First-principles data

* non-crystalline Al2O3 with 7.2 surface OH groups per square nanometer, reaction O-H* + MoO2Br2 → O-MoO2Br* + HBr, cell footprint 1.11 nm²: rev-vdW-DF2//r2SCAN+rVV10 (remark: not checked against measurements; one patch of a glass that a learned potential made; other bonds change too; the slab has a lower form) ΔE_rxn (separated reactants → adsorbed products) -1.25 eV, ΔE, separated reactants → separated products -0.80 eV, desorption energy of the gaseous by-product 0.45 eV
* bare CoSi2(111), ending in a Si-Co-Si trilayer, surface Co atom (bonded to 7 Si, and to W of the adsorbate; 0.2 Å below the adsorbate-free surface's top heavy atom) beside reacted WF6 (split into F5W (on Co and Si) and F (on Si)), coverage 0.91 per nm²: RPBE ΔSCF on r2SCAN+rVV10 geometries (remark: its lab check passed, but had no case like this; its calibration, in a metal, may not carry over; other products may be lower) E_B(Co 2p3/2) (E_F = 0, calibrated to one experimental line) 779.29 eV
* benzaldehyde adsorbed on amorphous SiO2 with 4.1 Si-CH3 per nm², coverage 0.69 per nm², intact: ωB97M-V//r2SCAN+rVV10 (remark: not checked against measurements; one small patch, and a learned potential made the glass; at best metastable, as a reacted form is lower in r2SCAN+rVV10) adsorbate binding energy E_b (more negative = stronger binding) -0.85 eV
* WSi2 (I4/mmm), free-standing 0.68 nm thick (110) film, 3 atomic layers: PBEsol on rescaled r2SCAN geometries (remark: not checked against measurements) formation energy per atom relative to the parent bulk crystal at 0 K 0.623 eV/atom, effective surface energy γ_eff at 0 K (excess energy per nominal area) 2.54 J/m²
* zinc-blende aluminum arsenide, Mo replacing Al, q = +1, 2 unpaired spins, without phonon-carrier scattering: r2SCAN + T-matrix and Boltzmann transport (remark: this method missed its lab check on dopants that give free carriers; the defect's scattering is probably a little low; leaves out scattering by the defect's spin or reorientation) phonon thermal conductivity at 300 K and a defect density of 1 × 10¹⁷ cm⁻³ 100 W/m·K, lattice thermal conductivity κ_L (300 K, 1e18 defects/cm³) 97.7 W/m·K, κ_ph (T = 300 K, n_def = 1 × 10¹⁹ cm⁻³) 80.4 W/m·K, κ_latt(300 K) at a defect concentration of 1×10²⁰ cm⁻³ 40.9 W/m·K, phonon thermal conductivity at 300 K and a defect density of 1 × 10²¹ cm⁻³ 15.2 W/m·K
* amorphous InGaZnO4 of low density (4.75 g/cm³), O atom (bonded to 1 In and 2 Ga; 3.80 Å from the defect) at interstitial H (charge +1; as a hydroxyl; nearest metals Zn at 2.4 Å, Zn at 2.4 Å, Ga at 2.7 Å, In at 2.9 Å and Zn at 3.4 Å): r²SCAN (remark: not checked against measurements; a learned potential made the glass; without the cell's charged background, about 0.2 eV higher per unit of positive charge; with the core hole its sign may differ) initial-state O 1s core-level shift (CLS) from the mean O binding energy in the defect-free film 0.19 eV, initial-state oxygen 1s core-electron binding energy minus that of the same atom without the defect 0.06 eV
* 3R-MoS2 (R3m), F on S's site, on the 3a site with 3 Mo neighbours at a mean 2.40 Å: r2SCAN+rVV10 with HSE06 band edges (remark: this method missed its lab check) upper limit of the stable charge-state range 1 e
* gaseous V(OMe)4, name: tetramethoxovanadium: ωB97M-V//ωB97X-D3(BJ) cation energy change on optimisation from the neutral molecule's geometry -0.75 eV, ΔE for anion relaxation from the neutral equilibrium structure -0.82 eV
* cubic aluminum (Al) (Fm-3m, no. 225), at the r2SCAN equilibrium geometry: LAK areal ballistic conductance for transport normal to the (001) plane 1.44 ×10¹⁵ S/m², areal ballistic conductance for transport normal to the (110) plane 1.34 ×10¹⁵ S/m², areal ballistic conductance for transport normal to the (111) plane 1.37 ×10¹⁵ S/m²
* Si0.5Ge0.5(100)-(2×1), initially with one H on each dimer atom, in which 1.6 H per nm² have been swapped for F, removal of one surface atom as SiF(g), simulation cell with a 1.23 nm² cross-section parallel to the surface: RPBE//r2SCAN+rVV10 (remark: not checked against measurements; an upper bound; one random arrangement of the alloy) lowest-energy removal cost among the sites examined, any ligands taken off the surface 4.53 eV
* zinc-blende gallium arsenide (F-43m, no. 216), H at an interstitial site next to Si replacing Ga, charge 0, atom: As with 1 Si at 2.39 Å and 3 Ga at 2.46 to 2.47 Å, 2.4 Å from the defect: r2SCAN ΔSCF (remark: such values missed their lab check; one k-point can split like atoms by about 0.3 eV) As 3d core-level shift relative to the perfect crystal 0.14 eV, As 3d initial-state CLS vs. defect-free bulk 0.15 eV, final-state term of the As 3d CLS (referenced to the defect-free bulk) -0.01 eV
* one Cr adatom on free-standing monolayer h-BN with a four-atom hole (one N and its three neighbours) whose 6 rim atoms each carry one H: HSE06+rVV10 on r2SCAN+rVV10 geometries (remark: not checked against measurements) ΔE‡ for passage through the sheet, relative to the landing site 1.21 eV
* β-silicon nitride (P63/m, no. 176), H at an interstitial site next to a vacant Si site, lowest formation energy configuration for each q: DD-r2SCAN (remark: not checked against measurements) lowest eigenvalue of the elastic dipole tensor in charge state -3, with the Fermi level at the VBM (positive for lattice expansion) 2.7 eV, intermediate principal value of the elastic dipole tensor (positive = expansive) for charge state -3, Fermi level at the VBM 10.0 eV, largest principal value of the elastic dipole tensor in charge state -3 with the Fermi level at the VBM (positive for lattice expansion) 13.3 eV
* amorphous In-Ga-Zn oxide (In:Ga:Zn = 3:1:2), O atom (bonded to 1 In, 1 Ga and 1 Zn at 1.85 to 2.16 Å), defect-free, quenched sample 7: r2SCAN with semicore states (remark: such values missed their lab check; a learned potential made the glass) ¹⁷O quadrupole coupling constant (C_Q) 4.52 MHz
* SiMe3(NMe2) adsorbed on diamond(100)-(2×1), with one H on each dimer atom, coverage 0.99 per nm², intact: r2SCAN+rVV10 energy cost of deforming the surface to its adsorbed geometry 0.00 eV, adsorbate preparation energy 0.01 eV, adsorbate-surface interaction energy relative to the deformed fragments -0.53 eV, adsorption energy contribution from nonlocal vdW correlation -0.43 eV
* La2B3Br (P-6m2), r2SCAN structure: LAK resistivity–mean free path product for transport along a, constant-λ approximation 42.0 ×10⁻¹⁶ Ω m², ρ₀λ product along c (constant mean free path approximation) 45.0 ×10⁻¹⁶ Ω m², ρ×λ figure of merit (constant mean free path, from the isotropic average of the conductivity tensor) 42.9 ×10⁻¹⁶ Ω m²
* amorphous silicon nitride with 20 at.% incorporated H (SiN:H, simulated as Si44N62H26), reaction Si-H + CH3OH → Si-OCH3 + H2 of one molecule with one Si-H bond, lowest located in a site search for this bond type: r2SCAN on r2SCAN+rVV10 geometries (remark: barely checked against measurements; the glass is a bond-switching model; probably about 0.2 eV too low, to judge by coupled cluster on molecules) transition-state energy relative to the gas-phase molecule and pristine glass 1.06 eV
* interstitial H near the Si(001)/Si4O5N2 interface, 5.5 Å into the Si from interface 1, bonded to 2 Si at charge +1, bonded to 1 Si at charge -1, Fermi level at the VBM of Si, against H2 molecules: HISS (remark: one site in one model; not checked against measurements) E_form(q = +1) 0.52 eV, E_form(q = 0) 1.67 eV
* wurtzite GaN with Zn on 4.17% of the cation sites and Hf on 4.17% of the cation sites, stress-free, one quasi-random Ga44Zn2Hf2N48 cell, single domain: LDA (remark: not checked against measurements) elastic constant C11 348 GPa, elastic constant C12 140 GPa, elastic constant C13 107 GPa, elastic constant C33 378 GPa, elastic constant C44 90 GPa
* monoclinic ZrO2 (P21/c), C on O's site next to a vacancy of O, in its lowest form at each charge: DD-r2SCAN (remark: not checked against measurements) lowest eigenvalue of the elastic dipole tensor in charge state 0 (positive for lattice expansion) 3.5 eV, middle principal value of the elastic dipole tensor P_ij at q = 0 (positive = expands the crystal) 6.0 eV, largest principal value of the elastic dipole tensor in charge state 0 (positive for lattice expansion) 8.8 eV
* 2×1-reconstructed Si(100) with both atoms of each dimer terminated by one Cl apiece, MoO2Cl2 adsorbed, cell footprint 1.18 nm²: r2SCAN+rVV10 adsorption-induced dipole moment per cell, positive if its positive end points away from the surface -0.21 e Å, adsorption-energy ZPE correction 0.01 eV, ΔS_ads (harmonic, 250 °C, 1 bar) -157 J/(mol K)
* CFI + H⁻ channel of DEA to gaseous CHFI: PBE0-D3(BJ)//ωB97X-D3(BJ) (remark: not checked against measurements) 0 K thermochemical limit for the reaction 2.89 eV
* amorphous mixed oxide of indium, gallium and zinc in the atomic proportions 5:1:6, O atom (bonded to 1 In, 1 Ga and 1 Zn; 3.04 Å from the defect) at interstitial H (charge +1; as a hydroxyl; nearest metals Zn at 2.6 Å, In at 2.7 Å, In at 2.7 Å, In at 2.9 Å and Zn at 2.9 Å): r²SCAN (remark: such values missed their lab check; a learned potential made the glass) ¹⁷O quadrupole coupling constant (C_Q) 4.94 MHz, asymmetry parameter η of the electric field gradient tensor 0.16
* gaseous Cr(OH)⁻, quintet, anion of: hydroxochromium: ωB97X-D3(BJ) Hirshfeld charge on Cr -0.56 e, net Hirshfeld charge of the hydroxide ligand -0.44 e, Cr Hirshfeld spin population 3.95, Hirshfeld spin density on the hydroxide ligand 0.05
* decomposition of surface-bound NHN to surface-bound N2 and hydrogen adatom on Rh(211): RPBE//rev-vdW-DF2 (remark: the barrier may be far too high, as the path may not begin at the reactant's lowest pose) activation energy (E_a) relative to the adsorbed reactant state 0.63 eV
* Ba3Ge5 (Cmcm), r2SCAN structure, axes b < a < c: r2SCAN + Boltzmann transport with a constant relaxation time (remark: this method missed its lab check on Hall coefficients for a constant mean free path; a component's sign depends on the scattering that is assumed) ordinary low-field Hall coefficient R_H for B ∥ a at 295 K (negative for electrons) 9.78 ×10⁻¹⁰ m³/C, initial slope dρ_H/dB of the ordinary Hall resistivity for B ∥ b at 295 K (negative if electron-like) 7.91 ×10⁻¹⁰ m³/C, weak-field ordinary Hall constant at 295 K for a c-axis field (positive if hole-like) 0.417 ×10⁻¹⁰ m³/C, directional mean of the ordinary Hall coefficient for ω_cτ ≪ 1 at 295 K (R_H < 0 for electrons) 6.04 ×10⁻¹⁰ m³/C
* reaction Ta((CH3)3CN)(N(CH3)2)* → Ta(N(CH3)2)* + (CH3)3CN* on Si-terminated TaSi2(10-12): optB88-vdW//rev-vdW-DF2 (remark: the same calculation in rev-vdW-DF2 missed its lab check) activation energy (E_a) relative to the adsorbed reactant state 1.56 eV
* the gas-phase dissociation CH2OH → HCHO + H, parent molecule: hydroxymethyl radical: r2SCAN-D4//ωB97X-D3(BJ) (remark: not checked against measurements) bond strength (BDE, 0 K) 1.42 eV
* pair of neutral Os atoms in vacuum, most stable electronic state found within the spin-unrestricted approach: scalar-relativistic ωB97M-V (remark: unlike r2SCAN's) excess of α over β electrons at an interatomic distance of 0.6 Å 0.00, excess of α over β electrons at an interatomic distance of 0.7 Å 4, excess of α over β electrons at an interatomic distance of 0.8 Å 4, excess of α over β electrons at an interatomic distance of 0.9 Å 4, excess of α over β electrons at an interatomic distance of 2 Å 2
* gaseous Rh(CO)2, name: dicarbonylrhodium: r2SCAN-D4//ωB97X-D3(BJ) (remark: not checked against measurements; a ground state's spin is unsure) adiabatic ionisation energy 8.00 eV
* bare copper(111), (cyclopentadienyl)tris(dimethylamido)hafnium adsorbed on a full inhibitor layer of 1,3-dimethylimidazol-2-ylidene (bound by IMe → C5H7N2* + ½ H2; 3.4 per nm²), cell footprint 1.48 nm²: transition-state theory on rev-vdW-DF2//r2SCAN+rVV10 (remark: not checked against measurements; with estimated vibrations) common logarithm of k_des in s⁻¹ for the molecularly adsorbed species leaving intact at 150 °C 12.1
* regular Hf-O bond near the a-HfO2/a-SiO2 interface, 2.1 Å into the amorphous HfO2 from interface 1, total charge 0, reaction: Hf-O + HF → Hf-F + H-O: HISS (remark: one path at one site in one model; not checked against measurements) E_a (forward) 1.15 eV